Calculated properties

a device simulation on DFT inputs predicts that Ca3CdO4 (Imm2) (wavelength: 248, thickness: 2000, diameter: 50, bias: 3, gap: HSE06, bands: semilocal, electron mobility: 50) (remark: with an input set by hand) has an electron mobility in the photodiode of 50.0 cm2/V·s. AMSET (on r2SCAN's bands) predicts that Ba3B2N4 (P212121) (wavelength: 355, thickness: 2000, diameter: 50, bias: 3, gap: HSE06, bands: semilocal, hole mobility: 3) (remark: with an input set by hand) has an electron mobility in the photodiode of 5.9 cm2/V·s. AMSET (on r2SCAN's bands) predicts that PbHfS3 (Pnma) has an electron mobility in the photodiode of 20.1 cm2/V·s and a hole mobility in the photodiode of 13.9 cm2/V·s. AMSET (on r2SCAN's bands) predicts that Y3AlO6 (Cmc21) has an electron mobility in the photodiode of 23.4 cm2/V·s and a hole mobility in the photodiode of 7.2 cm2/V·s. AMSET (on HSE06's bands) gives BaTe3 (P-421m) (wavelength: 980, thickness: 1500, diameter: 20, bias: 2, gap: HSE06, bands: hse06, hole mobility: 40) (remark: with an input set by hand) an electron mobility in the photodiode of 27.8 cm2/V·s. AMSET (on HSE06's bands) predicts that Tl2CdSiTe4 (I-42m) has an electron mobility in the photodiode of 20.9 cm2/V·s and a hole mobility in the photodiode of 25.4 cm2/V·s. AMSET (on r2SCAN's bands) gives K2Cd3Te4 (Pnma) an electron mobility in the photodiode of 94.1 cm2/V·s and a hole mobility in the photodiode of 6.9 cm2/V·s. AMSET (on HSE06's bands) predicts that Ag2Ga2TeSe3 (C2) has an electron mobility in the photodiode of 660.5 cm2/V·s and a hole mobility in the photodiode of 88.8 cm2/V·s. AMSET (on r2SCAN's bands) predicts that Ag5BiO4 (P21/c) has an electron mobility in the photodiode of 3.1 cm2/V·s and a hole mobility in the photodiode of 2.2 cm2/V·s. AMSET (on r2SCAN's bands) predicts that ZnCN2 (I-42d) has an electron mobility in the photodiode of 17.4 cm2/V·s and a hole mobility in the photodiode of 6.0 cm2/V·s. AMSET (on r2SCAN's bands) gives Al2Si2O7 (C2/c) an electron mobility in the photodiode of 163.9 cm2/V·s and a hole mobility in the photodiode of 5.7 cm2/V·s. AMSET (on r2SCAN's bands) predicts that Er3ScS6 (P21/m) has an electron mobility in the photodiode of 23.0 cm2/V·s and a hole mobility in the photodiode of 27.9 cm2/V·s. AMSET (on r2SCAN's bands) predicts that half-Heusler YPdSb (wavelength: 580, thickness: 600, diameter: 10, bias: 0.5, gap: HSE06, bands: semilocal, shift: 0.11) (remark: with an input set by hand) has an electron mobility in the photodiode of 199.2 cm2/V·s and a hole mobility in the photodiode of 868.7 cm2/V·s. AMSET (on r2SCAN's bands) gives In2Te2S (Imm2) an electron mobility in the photodiode of 197.4 cm2/V·s and a hole mobility in the photodiode of 37.1 cm2/V·s. AMSET (on r2SCAN's bands) predicts that CdInSbTe (Pmn21) (wavelength: 470, thickness: 500, diameter: 20, bias: 1.2, gap: HSE06, bands: semilocal) has an electron mobility in the photodiode of 4026.5 cm2/V·s and a hole mobility in the photodiode of 136.8 cm2/V·s. AMSET (on r2SCAN's bands) gives Cs2SbBr5 (I4mm) (wavelength: 200, thickness: 2000, diameter: 80, bias: 5, gap: HSE06, bands: semilocal) an electron mobility in the photodiode of 3.1 cm2/V·s and a hole mobility in the photodiode of 1.3 cm2/V·s. AMSET (on r2SCAN's bands) gives K4MgMo3O12 (P-1) an electron mobility in the photodiode of 0.2 cm2/V·s and a hole mobility in the photodiode of 0.1 cm2/V·s. AMSET (on HSE06's bands) gives MgCd2Se3 (Imm2) an electron mobility in the photodiode of 233.0 cm2/V·s and a hole mobility in the photodiode of 18.2 cm2/V·s. AMSET (on r2SCAN's bands) gives KMgBO3 (P213) an electron mobility in the photodiode of 22.0 cm2/V·s and a hole mobility in the photodiode of 1.5 cm2/V·s. AMSET (on r2SCAN's bands) gives Ca3Al2O6 (I4/mmm) an electron mobility in the photodiode of 29.5 cm2/V·s and a hole mobility in the photodiode of 15.9 cm2/V·s. AMSET (on r2SCAN's bands) predicts that α-Na2UO4 has an electron mobility in the photodiode of 0.8 cm2/V·s and a hole mobility in the photodiode of 1.7 cm2/V·s. AMSET (on r2SCAN's bands) gives Rb4Hf3S14 (C2/c) an electron mobility in the photodiode of 2.4 cm2/V·s and a hole mobility in the photodiode of 3.8 cm2/V·s. AMSET (on r2SCAN's bands) gives Al2MoO6 (P42/mnm) an electron mobility in the photodiode of 44.4 cm2/V·s and a hole mobility in the photodiode of 28.5 cm2/V·s. AMSET (on r2SCAN's bands) gives ordered GaSe0.75S0.25 (P63mc) an electron mobility in the photodiode of 134.3 cm2/V·s and a hole mobility in the photodiode of 74.9 cm2/V·s. AMSET (on r2SCAN's bands) predicts that Ba2YAg5Se6 (C2/m) has an electron mobility in the photodiode of 19.2 cm2/V·s and a hole mobility in the photodiode of 15.9 cm2/V·s. AMSET (on r2SCAN's bands) gives Na2GeS3 (P-1) an electron mobility in the photodiode of 3.2 cm2/V·s and a hole mobility in the photodiode of 0.8 cm2/V·s. AMSET (on r2SCAN's bands) gives ordered CdTe0.25Se0.75 (P-43m) an electron mobility in the photodiode of 567.9 cm2/V·s and a hole mobility in the photodiode of 29.5 cm2/V·s. AMSET (on r2SCAN's bands) predicts that Sr3Al2N4 (Pnna) has an electron mobility in the photodiode of 43.1 cm2/V·s and a hole mobility in the photodiode of 1.5 cm2/V·s. AMSET (on r2SCAN's bands) predicts that Na4Bi2O5 (P-1) has an electron mobility in the photodiode of 7.4 cm2/V·s and a hole mobility in the photodiode of 6.5 cm2/V·s. AMSET (on HSE06's bands) predicts that K2Hf2S5 (C2/m) (wavelength: 850, thickness: 1000, diameter: 20, bias: 1, gap: HSE06, bands: hse06) has an electron mobility in the photodiode of 19.8 cm2/V·s and a hole mobility in the photodiode of 16.7 cm2/V·s. AMSET (on r2SCAN's bands) predicts that CsPbI3 (Pnma) has an electron mobility in the photodiode of 6.6 cm2/V·s and a hole mobility in the photodiode of 2.3 cm2/V·s. AMSET (on r2SCAN's bands) predicts that RhSbSe (P213) has an electron mobility in the photodiode of 40.6 cm2/V·s and a hole mobility in the photodiode of 329.1 cm2/V·s.